Computed values

DFT (PBE) gives ordered Sc0.5In0.5N (#115) (+0.5% biaxial strain in the (001) plane) a V/N of 15.4 Å^3/atom.